DFT results

- α-quartz GeO2 in P3121, F on O's site next to Si on Ge's site, charge +1, C1 symmetry, local vibrational mode: the 7th highest of 9, in a phonon gap: DFT-r2SCAN (remark: its lab check passed, but had no case like this) isotope shift of the harmonic wavenumber (³⁰Si in place of ²⁸Si at the defect's Si) -1.8 cm-1
- AlN, B_{Al}–Y_{Al} pair, charge +1, Cs symmetry, local vibrational mode: the highest of 2, mainly a stretch of N-B: DFT-r2SCAN isotope shift of the harmonic wavenumber (¹⁰B in place of ¹¹B at the defect's B) 33.1 cm-1, isotope shift of the harmonic wavenumber (¹⁵N in place of ¹⁴N at an N 1.46 Å from the defect's B) -11.6 cm-1